Calculated properties

amorphous Ta2O5 with 4.7 OH per nm², etch step *Ta + *OH + HCl(g) → *Ta-Cl + H2O(g) (HCl turning OH into H2O), 1.27 nm² cell by r2SCAN+rVV10 (remark: not checked against measurements; a barrierless path may exist; a better way to the gas may need less; a higher saddle may lie on the way; one patch of a glass that a learned potential made; the saddle covers only a later part of the step; the surface is metastable, as it has a lower form) → max_(i<j) (E_j − E_i) along the reaction path, including desorption 1.62 eV
hydroxylated HfO2(001) of the monoclinic phase, with 7.6 bridging OH groups per nm², reaction O-H* + O-SiH(NMe2)2* → (O)2SiH(NMe2)* + HNMe2 (later ligand exchange; following O-H* + SiH(NMe2)3 → O-SiH(NMe2)2* + HNMe2; the grafted Si is bonded to one O of the surface), 1.06 nm² cell by r2SCAN+rVV10 (remark: this method missed its lab check on barriers; a higher saddle may lie on the way; a lower path may exist; the path ends above the lowest product, and the step's own rise may be far lower) → effective activation barrier E_eff (maximum height of any state above any preceding state, desorption included) 1.04 eV
N migration at W(110) (toward the bulk), the most weakly bound atom of an adsorbed layer of 10.5 N atoms/nm² (6 per cell), with the others left on the surface, from its most stable site on the surface to that up to 2.15 Å deep by rev-vdW-DF2 (remark: not checked against measurements; the saddle leads to a state with another adatom moved) → overall classical barrier height (ZPE excluded) 1.73 eV, ZPE-corrected barrier minus uncorrected barrier -0.01 eV, pre-exponential factor at 300 °C 7e+12 s⁻¹
LaF3(0001) surface, ligand transfer F* + SiBr(CH3)3 → Br* + SiF(CH3)3, which hands Br to a top La atom (originally bonded to 9 F), 1.33 nm² cell by HSE06-D3(BJ)//r2SCAN+rVV10 (remark: r2SCAN+rVV10 missed its lab check on barriers; a more strongly bound state lies off this path; includes a rearrangement after desorption) → max_(i<j) (E_j − E_i) along the reaction path, including desorption 0.74 eV